Simulation summary

With PBEsol, we obtain for Al2Ga2N3P (Cmm2) (+1% isotropic strain within the (001) plane) a lowest optical phonon frequency at Γ (imaginary shown as negative) of 147.6 cm⁻¹.
Calculations on ordered Sn0.2Ge0.8 (R3m) (uniaxially strained by +1.6% along [0001]) with PET-OMat-S (machine-learned potential) (remark: without LO-TO splitting) yield a highest-frequency Γ mode without LO–TO splitting of 258 cm⁻¹.
Calculations on La3BiO3 (C2/m) with r2SCAN yield a lowest optical phonon frequency at Γ (imaginary shown as negative) of 44.39 cm⁻¹.
With r2SCAN, we obtain for Au2AgCsSe2 (C2/m) a cell length a of 10.17 Å, a b of 6.498 Å, a unit-cell parameter c of 5.876 Å, a density ρ of 6.806 g cm⁻³, a mean nearest-neighbor separation of 2.668 Å and a lattice parameter β (conventional cell) of 95.11 deg.
With optB88-vdW, we obtain for ZnAg2Sc (Fm-3m) a theoretical energy gap of 0.00 eV.
Calculations on zinc(II) sulfide (P63mc) with sX-LDA yield a theoretical E_g^dir of 3.100 eV. As measured, ZnS (zinc blende, F-43m) has a band gap of 3.7 eV.
Calculations on Rb4OSe (P4/mmm) with r2SCAN yield an electron effective mass m* of 0.36 m0.
Calculations on PdRbKH2 (Cmcm) with MACE-MPA-0 (machine-learned potential) yield an isotropic aggregate V_S of 1.380 km s⁻¹ and an elastic-constant Debye temperature T_D of 162.8 K.